| Crystal | System | Theory | Remark | ⁶⁷Zn quadrupolar coupling constant C_Q [MHz] |
|---|---|---|---|---|
| amorphous InGaZnO4 of low density (5.53 g/cm³) | Zn atom (bonded to 4 O; 2.97 Å from the defect) at interstitial H (charge -1; as H on metal; nearest metals Zn at 1.6 Å, Ga at 2.0 Å, Zn at 3.0 Å, Zn at 3.1 Å and In at 3.2 Å) | HSE06 on r2SCAN geometries | such values missed their lab check; a learned potential made the glass; usually not the lowest form at this charge | -22.4 |